Calculated properties

EAM (force field) gives triclinic AuAgTa4 (P1) (remark: doubtful: it relaxed to a cell whose proportions differ from the given one's by over 8%) a volume of 18.3 Å³/atom.
DFT (PBEsol) predicts that the tetragonal RhRu4Sc5 (110) surface (P4/mmm) (9.0 Å thick film) has a surface energy of 2.06 J/m2.
PET-OMat-S (machine-learned potential) predicts that the tetragonal Cu2AgNi (100) surface (I4/mmm) (7.5 Å thick film) has a surface energy of 1.43 J/m2.
DFT (PBEsol) gives Sr3CaZn4 (P4/mmm) a density of states within about 0.4 eV of the Fermi level of 0.680 states/eV per atom.
rVV10 predicts that In2Al5GaSe4S4 (Cm) has a formation energy of -0.74 eV/atom.
hybrid DFT (HSE06) gives the tetragonal Rh2BaB2 (101) surface (I4/mmm) (11.0 Å thick film) a work function of 3.69 eV.
r2SCAN+SOC gives Nb substituting for Ti (site 2 of 4) in Ti4Cu3Al (P4mm) (1 in 16) (remark: doubtful: it includes the strain energy of another functional's geometry) a substitution energy of 0.43 eV.
r2SCAN+rVV10 gives a neutral V_F center (next to 1 Li) in tetragonal HfCaLi2F8 (I-4) (24-atom host supercell) a calculated widest gap near the Fermi level of 5.615 eV and a calculated gap between filled and empty levels of 1.296 eV.
DFT (PBEsol) predicts that PbAl2ZrO6 (P-3m1) (remark: without LO-TO splitting) has a highest zone-center phonon frequency of 915 cm-1.
hybrid DFT (HSE06) gives a neutral V_Sr center (site 1 of 2) in trigonal Ru2Sr3LiO9 (P-3) (45-atom host supercell) a density of states within about 0.4 eV of the Fermi level of 0.384 states/eV per atom.
HISS predicts that the monoclinic SrHOBr (010) surface (C2/m) (6.4 Å thick film) has a calculated smallest direct gap of 5.940 eV.
hybrid DFT (HSE06) predicts that a Rb_Cs center in tetragonal VCs2Cl4Br2 (I4/mmm) (1/8 substitution) has a density of states within about 0.4 eV of the Fermi level of 0.000 states/eV per atom, a net spin moment of the cell of 4 μB and a largest spin moment on one atom of 1.010 μB.
DFT (r2SCAN) gives the (100) surface of LaCoSb2 (P4/nmm) (8.7 Å film) a work function of 3.79 eV.
EV93 predicts that the orthorhombic PdK2S2 (100) surface (Pbam) (6.8 Å thick film) has an ionization energy of 2.24 eV.
HISS gives cubic In2La6N (Fm-3m) a density of states within about 0.2 eV of the Fermi level of 0.433 states/eV per atom.
DFT (PBEsol) predicts that the orthorhombic FeCo (010) surface (Cmme) (5.9 Å thick film) has a density of states within about 0.2 eV of the Fermi level of 0.967 states/eV per atom, a spin polarisation near the Fermi level of -66.92 % and a largest spin moment on one atom of 2.719 μB.
DFT (PBEsol) predicts that orthorhombic Rh3Mg2Si (Cmmm) has a volume of 13.7 Å³/atom.
r2SCAN+rVV10 gives the trigonal ZnBeTe2 (11-20) surface (P3m1) (8.2 Å thick film) an ionization energy of 5.65 eV.
PET-OMat-S+D3(BJ) (machine-learned potential) predicts that monoclinic LuCa5Sr3As6 (C2/m) (near pair) has an interaction energy of the pair (negative for attraction) of 0.327 eV.
r2SCAN+SOC predicts that the monoclinic Ge2SnTe4 (110) surface (C2/m) (3.9 Å thick film) (remark: doubtful) has a work function of 4.65 eV.
optPBE-vdW gives Ir4Co5 (I4/mmm) a calculated band gap of 0.00 eV.
DFT (r2SCAN) gives a Ge_Sb center (11-fold site) in hexagonal Li2Sb (P-62c) (1/12 substitution) a lattice constant a of 7.912 Å, a lattice constant c of 6.518 Å, a mean distance from the doped site to its 11 nearest neighbours of 2.832 Å and a change in volume per atom of -1.552 %.
MACE-MPA-0 (machine-learned potential) predicts that an O_P center (site 2 of 2) in monoclinic Ga4NP2As (Cm) (1/8 substitution) has a substitution energy of -1.88 eV.
DFT (PBEsol) predicts that a neutral Mo vacancy in WMoGe4 (Cmmm) (36-atom cell, from the pure elements) has a formation energy of 2.04 eV.
DFT (PBEsol) predicts that the (10-11) surface of W7Co6 (R-3m) (12.2 Å film) has a surface energy of 3.67 J/m2.
r2SCAN+D3(BJ) predicts that Zr2TaSe2S3Te (Cm) has a bulk modulus of 34 GPa.
SevenNet-l3i5 (machine-learned potential) gives a Zn_Ga center in tetragonal Ga2AgNb (P4/mmm) (1/16 substitution) a substitution energy of -0.08 eV.
SOGGA predicts that the hexagonal Ga3FeNb2 (10-10) surface (P63/mmc) (13.1 Å thick film) has a work function of 4.02 eV.
DFT (PBEsol) gives trigonal Al2LaC2 (P-3m1) a lowest optical phonon at the zone centre (negative if imaginary) of 178.1 cm⁻¹.
hybrid DFT (HSE06) gives the monoclinic Au3Pd2La2 (001) surface (C2/m) (20.1 Å thick film) a density of states within about 0.2 eV of the Fermi level of 0.346 states/eV per atom.
DFT (PBEsol) gives a neutral Sc_Au center in trigonal Ga3AuSc2 (P3m1) (36-atom host supercell) a density of states within about 0.4 eV of the Fermi level of 0.440 states/eV per atom.
hybrid DFT (HSE06) predicts that Ru4FeAl5 (P4/mmm) (remark: doubtful: it includes the strain energy of another functional's geometry) has a formation energy of -0.70 eV/atom.